ωB97M-V/SMD//B3LYP-D4 with no outer waters run on [Pt(C3H4N2)(H2O)3]²⁺(aq), square planar, singlet, ligand bound by 1 ring N, protonated at ring N; ligand, in any protonation state: pyrazole finished: Pt–N(ring) WBI = 0.52, smallest Pt–O(water) Wiberg bond index (WBI) = 0.31, Pt–H₂O Wiberg bond order (highest value) = 0.37